## NASICON-type rubidium zirconium phosphate, 300 K
r²SCAN results
frequency below which heat is carried (90%): 287 cm-1